Simulation summary

LaZn4Ga2 (Cmmm), at 5 GPa
functional: GGA-PBEsol
volume: 16.6 Å³/atom

C15 CaIr₂ (Fd3̄m)
functional: MACE-MPA-0 (machine-learned potential)
lowest optical phonon at the zone centre (negative if imaginary): 53.28 cm⁻¹

LiTaS₃ (Pnma), +3% biaxial strain in the (010) plane
functional: evGW0@r²SCAN
calculated band gap: 2.12 eV

HgCu5 (P4/mmm)
functional: GGA-PBEsol
remark: without LO-TO splitting
highest zone-center phonon frequency: 237 cm-1

Rb₂Sn₂PBi (P3m1)
functional: GGA-PBEsol
shear modulus (Hill average): 11.76 GPa
Young's modulus (Hill average): 30.43 GPa
elastic constant C11: 39.51 GPa
elastic constant C12: 19.96 GPa
elastic constant C13: 16.47 GPa
elastic constant C33: 36.78 GPa

Cs2InH5 (P4/mmm), -1% uniaxial strain along [110]
functional: mTASK
remark: doubtful: the differences between the cells may be largely numerical noise or rounding
hole mass (harmonic mean over directions): 1.408 m_e

LaCN₂Cl (P2₁/m), -1.2% biaxial strain in the (001) plane
functional: GGA-PBEsol
energy relative to the unstrained cell: 3.069 meV/atom
mean in-plane stress, positive in tension: -2.537 GPa

Ti₆RuBi (Pm3̄), at 6 GPa
functional: HSEsol+SOC
calculated band gap: 0.00 eV

NbVPd₁₀ (C2/m)
functional: r²SCAN
density of states within about 0.4 eV of the Fermi level: 0.758 states/eV per atom
spin polarisation near the Fermi level: 20.52 %
largest spin moment on one atom: 1.738 μB

NaGaSSe (P3m1)
functional: r²SCAN+D3(BJ)
density of states within about 0.2 eV of the Fermi level: 1.116 states/eV per atom
mean Fermi velocity: 2.133 10⁵ m/s

FePt₂Ni (Pmmm)
functional: MS-B86bl
density of states within about 0.2 eV of the Fermi level: 0.808 states/eV per atom
mean Fermi velocity: 3.658 10⁵ m/s
spin polarisation near the Fermi level: -53.27 %
largest spin moment on one atom: 3.208 μB

BaPbTeO6 (P312)
functional: r²SCAN+D3(BJ)
remark: doubtful
hole mass (harmonic mean over directions): 5.678 m_e